DFT results

a-InGaZnO₄ cooled at a rate of 3 × 10¹² K/s, O atom (bonded to 1 In, 1 Ga and 1 Zn; 2.66 Å from the defect) at an O vacancy holding one H (charge -1; as H on metal; the missing O was bonded to 2 Ga and 1 Zn; nearest metals Zn at 1.4 Å, Ga at 1.4 Å, Ga at 2.0 Å, Zn at 3.4 Å and Zn at 3.7 Å) by r2SCAN meta-GGA (remark: not checked against measurements; a learned potential made the glass; it may ionize in a larger cell; metals trap two of the electrons, and in HSE06 such forms are almost never as stable as charge +1; without the cell's charged background, about 0.2 eV higher per unit of positive charge; with the core hole its sign may differ) => O 1s XPS binding energy shift (initial-state approximation) referenced to the mean of all O sites in the defect-free film -0.35 eV, initial-state chemical shift of the O 1s XPS binding energy from the same atom's defect-free value -0.39 eV